Simulation summary

Task: estimate the BEEF-vdW result for Hf on the Ca site (9-fold site) in Ca3Ni2Ga3 (P21/m, #11) (1/12 substitution) (remark: doubtful: it includes the strain energy of another functional's geometry).
Answer: substitution energy 0.46 eV

Task: estimate the r2SCAN result for SrPtAuSn2 (100) (P4/nmm, #129) (7.0 Å thin film).
Answer: theoretical bandgap 0.00 eV

Task: estimate the r2SCAN result for Cd substituting for Mg in MgLa2CBi (P4/mmm) (1 in 6).
Answer: density of states within about 0.4 eV of the Fermi energy 0.422 states/eV per atom

Task: estimate the HSE06 result for SrPd2InSn (100) (P4/nmm, #129) (9.3 Å thin film) (remark: doubtful: it includes the strain energy of another functional's geometry).
Answer: surface energy per unit area 0.81 J/m^2

Task: estimate the PET-MAD-S 1.6 (machine-learned potential) result for Zr2TiAl3 (P63/mmc, #194).
Answer: elastic tensor component C44 73.37 GPa, Poisson's ratio (Hill) 0.225, speed of sound (longitudinal, polycrystalline) 6.428 km/s, isotropic aggregate VS 3.830 km/s and elastic Debye temperature θD 478.5 K

Task: estimate the HSE06 result for α-thorium tetrachloride (100) (9.7 Å thin film).
Answer: theoretical bandgap 5.61 eV

Q: What does PBEsol give for the neutral Zn vacancy (6-fold site) in Ba2Zn3In2 (C2/m, #12) (periodic cell with 28 atoms)?
A: The average outward displacement of the defect's nearest neighbors is -0.118 angstrom and the largest atomic shift in the host crystal is 0.189 angstrom.

Task: estimate the HSE06 result for GaTaO4 (gallium tantalate) (Pnc2, #30).
Answer: formation energy from the elements -2.51 eV per atom

Task: estimate the HISS result for thortveitite-type calcium pyroarsenate (C2/m, #12).
Answer: theoretical bandgap 6.85 eV

Task: estimate the MACE-MPA-0 (machine-learned potential) result for Ti2TaW2Mo4 (C2/m, #12) (remark: without LO-TO splitting).
Answer: highest optical phonon frequency at Γ 261 1/cm

Task: estimate the DD-r2SCANH result for CdZn2Se3 (I-4m2, #119).
Answer: theoretical widest gap in the density of states around EF 2.346 eV and theoretical electronic gap between occupied and empty levels 2.346 eV

Q: What does HSE06 give for a neutral Ge vacancy (site 2 of 3) in Y2CuNi3Ge4 (P-4m2) (30-atom cell)?
A: The density of states within about 0.4 eV of the Fermi energy is 0.370 states/eV per atom.

Task: estimate the HSE06 result for FeCo4Pd5PtCu (Pm, #6) (remark: doubtful: the cell isn't fully relaxed).
Answer: theoretical bandgap 0.00 eV

Task: estimate the HSE06 result for Ta3W3Mo (11-20) (R3m, #160) (9.0 Å thin film).
Answer: theoretical bandgap 0.00 eV

Q: What does PBEsol give for ScRuCoP2 (100) (I-4m2, #119) (3.8 Å thin film) (remark: doubtful)?
A: The density of states within about 0.2 eV of the Fermi energy is 0.440 states/eV per atom.

Q: What does PBEsol give for the (100) surface of Pd2ZnIn2 (P4/mbm) (3.4 Å film)?
A: The E_vac − EF is 4.33 eV.